Compound, System, Theory, Remark, Result
gas-phase ligand exchange between SiHCl3 and AlCl3 to form SiCl4 and AlHCl2, -, ωB97M-V//ωB97X-D3(BJ), not checked against measurements, "activation enthalpy at 298 K (from separated reactants, singlet path) 84.2 kJ/mol"
"hydroxylated monoclinic ZrO2(-111), with 4.5 bridging OH per nm²", "reaction [C4H9S]* + Ru(EtCp)2 → EtCp* + [C4H9S]Ru(EtCp)* (Ru(EtCp)2 = bis(ethylcyclopentadienyl)ruthenium) at a full inhibitor layer of butanethiol (bound by BuSH + OH* → C4H9S* + H2O; 3.0 per nm²), less one molecule per cell,, 1.33 nm² cell", optB88-vdW//r²SCAN+rVV10, "not checked against measurements; from a constrained structure, not a true saddle", transition-state energy (relative to the separated reactants) 0.74 eV; activation barrier (from the adsorbed state) 2.08 eV
am-InGaZnO4, "O atom (bonded to 2 In and 1 Ga; 3.01 Å from the defect) at interstitial H (charge -1; as H on metal; nearest metals In at 1.8 Å, Zn at 2.0 Å, Ga at 2.9 Å, Ga at 3.0 Å and Ga at 3.2 Å)", LAK on r²SCAN geometries, such values missed their lab check; a learned potential made the glass; usually not the lowest form at this charge; includes a lasting rearrangement of the glass, quadrupole coupling C_Q of ¹⁷O 5.18 MHz
CF adsorbed on bare Cu(111), "coverage 1.14 per nm², intact", RPBE, the same calculation in r2SCAN+rVV10 missed its lab check, adsorption energy (negative if bound) -2.90 eV
reaction step from Al(CH3)3Cl* and MoCl3* to Al(CH3)2Cl* and Mo(CH3)Cl3* on the Mo(111) facet, -, optB88-vdW//rev-vdW-DF2, this method puts whole depositions too far uphill, reaction energy (each species adsorbed separately) -0.70 eV
a-In–Ga–Zn–O with cation ratio In:Ga:Zn = 10:1:1, "O atom (bonded to 3 In; 3.99 Å from the defect) at interstitial H (charge -1; as a hydroxyl; nearest metals In at 2.5 Å, In at 2.6 Å, In at 2.8 Å, In at 2.8 Å and Zn at 3.4 Å)", r²SCAN, "not checked against measurements; a learned potential made the glass; it may ionize in a larger cell; metals trap two of the electrons, and in HSE06 such forms are almost never as stable as charge +1; without the cell's charged background, about 0.2 eV higher per unit of positive charge; with the core hole its sign may differ", initial-state O 1s binding-energy shift (relative to its element's mean in the defect-free film) 0.13 eV; initial-state O 1s binding-energy shift (relative to the same atom without the defect) 0.13 eV
Na substituting for W in free-standing monolayer 2H-WSe2, -, r²SCAN+rVV10 + SOC, such values missed their lab check, transition level above valence band (+1/0) -0.23 eV; transition level below conduction band (+1/0) 1.64 eV; transition level relative to the vacuum level (+1/0) -5.31 eV; transition level above valence band (0/-1) 0.65 eV; transition level below conduction band (0/-1) 0.76 eV; transition level relative to the vacuum level (0/-1) -4.44 eV
(2×1) Ge(100) with one hydrogen atom chemisorbed on each atom of the surface dimers, "etch step (*Ge)2(*GeH)GeH + HBr(g) → (*Ge)2(*GeH)GeBr + H2(g) (HBr replacing H), lateral cell size: 1.28 nm²", HSE06-D3(BJ)//r²SCAN+rVV10, r2SCAN+rVV10 missed its lab check on barriers; a lower path may exist, "activation barrier (from the adsorbed state) 1.14 eV; transition-state energy (relative to the separated reactants) 0.85 eV; reverse barrier (from the adsorbed products) 1.82 eV; overall barrier (largest rise from any state to a later one, desorption included) 1.14 eV"